DFT results

We ran r2SCAN meta-GGA on CrO(SeO₄) [P1̄] and found that its volume is 12.1 Å³/atom. When Sr2Cu2ZnO2Se2 [I4/mmm] is calculated with r2SCAN meta-GGA, the volume is 16.8 Å³/atom.